Computed values

Compound & Case & Method & Result \\
\hline
gaseous IrOBr & name: bromooxoiridium & ωB97M-V//ωB97X-D3(BJ) & lowest-energy spin multiplicity 1 \\
gaseous MoOFCl & name: chlorofluorooxomolybdenum & ωB97M-V//ωB97X-D3(BJ) & lowest-energy spin multiplicity 3 \\
gaseous VCl3(OiPr) & - & ωB97M-V//PBE0-D3(BJ) & spin multiplicity 2S+1 of the electronic ground state 2 \\
gaseous MoO2Me⁺ & cation of: methyldioxomolybdenum & ωB97M-V//ωB97X-D3(BJ) & lowest-energy spin multiplicity 1 \\